compound & system & functional & result \\
\hline
an intermediate of the gas-phase ligand exchange Sc(acac)3 + AlH3 → ScH(acac)2 + AlH2(acac) & singlet, with both the old and the new bonds, off the path; acac: acetylacetonate & ωB97X-D3(BJ) & Sc–O distance (bond broken in the reaction) 2.14 Å; Sc–O Mayer BO (bond cleaved in the reaction) 0.62; Al–H distance (bond broken in the reaction) 1.62 Å; Al–H Mayer BO (bond cleaved in the reaction) 0.70; Sc-H bond distance (bond that forms during the reaction) 2.18 Å; Mayer bond order of the new Sc–H bond made by the reaction 0.26 \\
reactant complex of the gas-phase protolysis Sc(acac)3 + CH3OH → Sc(CH3O)(acac)2 + Hacac & singlet; Hacac: acetylacetone (enol), acac: acetylacetonate & ωB97X-D3(BJ) & Sc–O distance (bond broken in the reaction) 2.08 Å; Sc–O Mayer BO (bond cleaved in the reaction) 0.82; H–O distance (bond broken in the reaction) 0.97 Å; H–O Mayer BO (bond cleaved in the reaction) 0.94; Sc-O bond distance (bond that forms during the reaction) 4.14 Å; Mayer bond order of the new Sc–O bond made by the reaction 0.00 \\